* Ge [Fd-3m], ordered substitutional alloy with Ga occupying 1/16 of the Ge sites, neutral Ge15Ga cell of symmetry R3m, in tension along [111], other stresses relaxed: r2SCAN meta-GGA minimum Ge–Ge distance at maximum stress among atoms that are neighbors in the unstrained crystal 2.5 Å, d_max(Ge–Ge) at peak stress over the neighbour pairs of the undeformed lattice 2.90 Å, shortest interatomic distance d(Ge–Ga) at the highest stress for pairs that were neighbours before straining 2.53 Å, maximum Ge–Ga bond length at peak stress (bonds as defined in the unstrained crystal) 2.75 Å